Computed values

formula, case, method, remark, result
a free-standing (100) film of 6 cation layers cut from polar orthorhombic (Pca21) Hf0.5Zr0.5O2, "polar axis c, Hf and Zr in alternate planes, 1×2 cell, bare, doped with 1 N for O and 1 F for O per 51 Å² cell, dopants in the second cation layer at the face with the lower vacuum level before doping", one-shot HSE06 on r2SCAN+rVV10 orbitals and geometries, not checked against measurements; the doped film is only metastable, N solution energy with HF and NH3 as sources and H2O as sink 1.776 eV per N
vacuum-separated HfO2 (001) slab containing 6 cation planes and constructed from the antipolar orthorhombic structure (space group Pbca), "indexed on a 10.0 × 5.2 × 5.0 Å cell, bare, doped with 2 N for O and 1 O vacancy per 52 Å² cell, dopants in the middle layers", PBEsol on r2SCAN+rVV10 geometries, not checked against measurements; includes a rearrangement of a face, "energy to dissolve nitrogen, consuming NH3 and producing H2O 2.924 eV per N; magnitude of the dopant-induced change in the vacuum potential step across the slab 2.13 eV"